| Compound | Symmetry | System | Method | Result | lab value |
|---|---|---|---|---|---|
| Rb2Ti4O9 | C2/m, no. 12 | - | an optimally tuned hybrid (PBE-based) | tuned short-range exact-exchange mixing parameter 24.4 %; WF spread Ω for the orbital used to tune the hybrid 1.32 Å² | - |
| Cd2P2O7 | P-1, no. 2 | - | r2SCAN | density ρ 4.93 g/cm3; energy relative to the most stable decomposition products -30 meV atom⁻¹; cohesive energy per atom 4.75 eV/atom | density = 4.965 g/cm³ |
| MgB7 | Imma | Cr on B's site | r2SCAN, against HSE06's band edges | donor energy level below the bottom of the conduction band 0.51 eV; acceptor CTL w.r.t. VBM 2.10 eV; energy separation between the deepest defect level and the nearest band edge 0.86 eV; defect-related photoluminescence (PL) peak energy 0.97 eV; classical barrier for nonradiative carrier capture 0.71 eV | - |
| La4AuTe3 | Pm-3m | - | r2SCAN+rVV10 | modulus of rigidity 25 GPa; Young modulus 66 GPa | - |
| Sc5GeS4 | I4/m | - | r2SCAN+rVV10 | heat of formation -1.9 eV/atom | - |
| WMnPt6 | P4/mmm, no. 123 | - | r2SCAN | atomic volume 15 Å³ per atom | - |
| Rb16MnFe15F48 | Fmmm, no. 69 | - | r2SCAN+U | net magnetic moment μ 0.0 μ_B/atom | - |
| La3Ge2Si2 | Immm, no. 71 | - | r2SCAN | weighted surface energy γ̄ (Wulff shape) 0.77 J/m^2; Wulff area ratio A_{hkl}/A_total for the dominant form 49 %; flatness of the Wulff construction 1.028; elongation of the equilibrium crystal shape 1.25; particle sphericity from the Wulff construction 0.90; ΔEf (5 nm particle) -0.672 eV/atom | - |